With PBEsol on HSE06 geometries, we obtain for an N dangling bond (backed by two Si and one Ga) (charge +1; 1.3 Å into the amorphous Si3N4 from the interface at the Ga face (0001) of GaN; nearest its centre are N at 0.0 Å, Si at 1.7 Å and Si at 1.8 Å) in a stack of GaN/Si$_3$N$_4$ heterostructure formed on the polar surfaces of GaN (remark: atoms' shifts narrowly missed their lab check; one small model of the interface; includes a wider rearrangement of the stack) an initial-state N 1s BE with the defect minus that without it, for one atom 2.9 Å from the defect center of 0.37 eV, a defect-induced N 1s XPS binding energy shift in the initial-state approximation for an atom located 3.0 Å from the center of the defect, ranked 3rd of the 3 types there in descending order of value of -0.07 eV, an initial-state contribution to the defect-induced N 1s binding-energy shift ΔE$_B$ of an individual atom 3.0 Å from the defect center (algebraically 2nd highest of 3 distinct shifts at that distance) of 0.10 eV, a defect-induced N 1s XPS binding energy shift in the initial-state approximation for the one atom of the highest-valued of 3 types located 3.0 Å from the center of the defect of 0.24 eV, an initial-state Ga 2p BE with the defect minus that without it, for one atom 3.1 Å from the defect center of 0.80 eV and an initial-state N 1s BE with the defect minus that without it, for one atom 3.1 Å from the defect center of 0.11 eV.